Calculated properties

formula, space group, case, functional, result
Zn2Hg2MgS5, No. 44, -, DD-RSH-CAM, theoretical minimum direct band gap 2.156 eV
AgTi, No. 51, +2.4% biaxial strain parallel to (010), r²SCAN, d_max from Ag to its first coordination shell 2.961 Å; strain along the (010) plane normal -2.115 %